Computed values

bare Mo(110), I atom (bonded to 3 Mo of the surface; one of 2 alike) of reacted SiH2I2 (split into Si (on Mo), 2 × H (on Mo) and 2 × I (on Mo)), coverage 0.89 per nm²
functional: r2SCAN on r2SCAN+rVV10 geometries
remark: other products may be lower
ground-state Bader charge of I: -0.44 e
Bader charge on core-ionised I, counting the hole's positive charge: -0.07 e
screening electrons gained by the adsorbate with the core hole (Bader count, which overstates charge transfer): 0.68

surface-hydroxylated (0001) α-Al2O3 (areal density of bridging OH = 15.3 nm⁻²), I atom (no bond to the surface; accepting 3 H bonds from O) of reacted HI (split into I (with no bond to the surface) and H (on O)), coverage 0.73 per nm²
functional: r2SCAN on r2SCAN+rVV10 geometries
remark: other products may be lower
ground-state Bader charge of I: -0.72 e
Bader charge on core-ionised I, counting the hole's positive charge: 0.10 e
screening electrons gained by the adsorbate with the core hole (Bader count, which overstates charge transfer): 0.19